Q: What does DFT-LDA give for a WAg(100) slab in Cmme, #67 (t<sub>film</sub> = 7.9 Å)?
A: The density of states N(E) averaged over approximately E<sub>F</sub> ± 0.2 eV is 0.457 states/eV per atom.

Task: estimate the GGA-PBEsol result for the (110) surface of TiNb2Ru3 in P4/mmm (8.6 Å film).
Answer: density of states N(E) averaged over approximately E<sub>F</sub> ± 0.2 eV 0.859 states/eV per atom